Calculated properties

| compound | symmetry | theory | result |
|---|---|---|---|
| AlCr2F9 | #63 | DFT (r2SCAN) | maximum spin magnetic moment on a single atom 2.840 μB |
| HfSe2 | #194 | r2SCAN+rVV10 | ΔE vs. 1T structure 203.7 meV/atom |